Calculated properties

compound, system, theory, remark, result
"(2×2)-O/Ru(0001) (0.25 ML, hcp hollow)", "Ru atom (in C8H10O2Ru; bonded to 6 C, and to 2 Ru of the surface) of the adsorbed product of the step Ru(dmbd)(CO)3 → Ru(dmbd)(CO)2* + CO* (dmbd = 2,3-dimethylbutadiene), adsorbed at a surface density of 0.99 × 10¹⁴ per cm²", r2SCAN on r2SCAN+rVV10 geometries, the product may have lower forms, "Bader charge of Ru (ground state) 0.61 e; Bader charge of Ru (with the core hole, counting its charge) 0.22 e; adsorbate's gain of Bader electrons with the core hole (which overstates the charge transfer) 1.00"
bare RuAl(110), "surface Ru atom (bonded to 6 Al and 4 Ru, and to O of the adsorbate; level with the adsorbate-free surface's top heavy atom; one of 2 alike) beside intact adsorbed OH, coverage 1.00 per nm²", r2SCAN on r2SCAN+rVV10 geometries, -, "Bader charge of Ru (ground state) -1.42 e; Bader charge of Ru (with the core hole, counting its charge) -1.30 e"